## PdCuNiCo (No. 25)
PBE results
Pd–neighbour distance averaged over the 12 closest atoms: 2.631 Å

## PdLiPt$_{3}$ (No. 10)
PBEsol results
Pd–neighbour distance averaged over the 12 closest atoms: 2.708 Å
Li–neighbour distance averaged over the 12 closest atoms: 2.712 Å